Computed values

r2SCAN+rVV10 predicts that non-polar orthorhombic ZrO2 (space group Pbcn) doped with 18.8 cat.% Sn (0 GPa, Zr26Sn6O64 quasirandom supercell, single configuration) (remark: not checked against measurements) has a shortest edge of the pseudocubic cell of 4.973 Å, a middle edge of the pseudocubic cell of 5.196 Å and a longest edge of the pseudocubic cell of 5.657 Å. DFT (LDA) gives tetragonal (P42/nmc) HfO2 with Al on 3.12% of the cation sites, Gd on 3.12% of the cation sites and compensating vacancies on 1.56% of the O sites (stress-free, one quasi-random Hf30AlGdO63 cell) (remark: not checked against measurements; the tetragonal cell is distorted, and is tetragonal only on average) a shortest edge of the pseudocubic cell of 5.021 Å, a middle edge of the pseudocubic cell of 5.028 Å and a longest edge of the pseudocubic cell of 5.120 Å. DFT (r2SCAN) gives aluminum-doped HfO2, antipolar orthorhombic phase (Pbca), 12.5% of cation sites doped, 3.12% of oxygen sites vacant as compensation (0 GPa, Hf28Al4O62 quasirandom supercell, single configuration) (remark: not checked against measurements) a shortest edge of the pseudocubic cell of 4.976 Å, a middle edge of the pseudocubic cell of 5.033 Å and a longest edge of the pseudocubic cell of 5.170 Å. DFT (LDA) predicts that tetragonal (P42/nmc) ZrO2 with Tm on 12.5% of the cation sites and compensating vacancies on 3.12% of the O sites (stress-free, one quasi-random Zr28Tm4O62 cell) (remark: not checked against measurements) has a shortest edge of the pseudocubic cell of 5.057 Å, a middle edge of the pseudocubic cell of 5.066 Å and a longest edge of the pseudocubic cell of 5.079 Å. DFT (LDA) gives t-HfO2:La (P42/nmc) with 6.25% La on the cation sublattice and 1.56% charge-compensating V_O on the O sublattice (epitaxially strained to the (001) plane of the polar phase at -2% biaxial strain, in its own lowest-energy orientation, single Hf30La2O63 SQS) (remark: not checked against measurements; the tetragonal cell is distorted, and is tetragonal only on average) a shortest edge of the pseudocubic cell of 4.903 Å, a middle edge of the pseudocubic cell of 5.107 Å and a longest edge of the pseudocubic cell of 5.169 Å. r2SCAN+rVV10 gives Al-doped polar orthorhombic HfO2 (Pca2₁) with Al on 6.25% of cation sites and charge-compensating vacancies on 1.56% of O sites (epitaxially strained to the (001) plane of the polar phase at -3% biaxial strain, in its own lowest-energy orientation, single Hf30Al2O63 SQS) (remark: not checked against measurements) a shortest edge of the pseudocubic cell of 4.848 Å, a middle edge of the pseudocubic cell of 5.066 Å and a longest edge of the pseudocubic cell of 5.276 Å. DFT (r2SCAN) gives Sn-substituted HfO2 (monoclinic, P21/c) with a Sn cation fraction of 18.8% (0 GPa, Hf26Sn6O64 quasirandom supercell, single configuration) (remark: not checked against measurements) a shortest edge of the pseudocubic cell of 5.124 Å, a middle edge of the pseudocubic cell of 5.131 Å and a longest edge of the pseudocubic cell of 5.351 Å. DFT (PBEsol) gives ZrO2 (monoclinic, P21/c) (lattice-matched to the polar phase's (011) plane under +2% biaxial strain, in its own preferred orientation by energy) (remark: not checked against measurements) a shortest edge of the pseudocubic cell of 4.922 Å, a middle edge of the pseudocubic cell of 5.042 Å and a longest edge of the pseudocubic cell of 5.362 Å. r2SCAN+rVV10 predicts that tetragonal (P42/nmc) ZrO2 with Ti on 12.5% of the cation sites (stress-free, one quasi-random Zr28Ti4O64 cell) (remark: not checked against measurements) has a shortest edge of the pseudocubic cell of 5.049 Å, a middle edge of the pseudocubic cell of 5.067 Å and a longest edge of the pseudocubic cell of 5.235 Å. DFT (LDA) predicts that monoclinic (P21/c) Hf0.5Zr0.5O2 with Ga on 6.25% of the cation sites and compensating vacancies on 1.56% of the O sites (clamped to the polar phase's (001) plane at +2% biaxial strain, in its own lowest orientation, one quasi-random Hf15Zr15Ga2O63 cell) (remark: not checked against measurements) has a shortest edge of the pseudocubic cell of 5.078 Å, a middle edge of the pseudocubic cell of 5.085 Å and a longest edge of the pseudocubic cell of 5.289 Å. r2SCAN+rVV10 gives tetragonal Hf0.5Zr0.5O2 in P42/nmc with non-compensating O vacancies at 1.56% of the O sites (epitaxially strained to the (001) plane of the polar phase at -2% biaxial strain, in its own lowest-energy orientation, single Hf16Zr16O63 SQS) (remark: not checked against measurements) a shortest edge of the pseudocubic cell of 4.939 Å, a middle edge of the pseudocubic cell of 5.144 Å and a longest edge of the pseudocubic cell of 5.201 Å. DFT (r2SCAN) gives Al-doped monoclinic ZrO2 (P21/c) with Al on 18.8% of cation sites and charge-compensating vacancies on 4.69% of O sites (0 GPa, Zr26Al6O61 quasirandom supercell, single configuration) (remark: not checked against measurements) a shortest edge of the pseudocubic cell of 5.078 Å, a middle edge of the pseudocubic cell of 5.142 Å and a longest edge of the pseudocubic cell of 5.265 Å.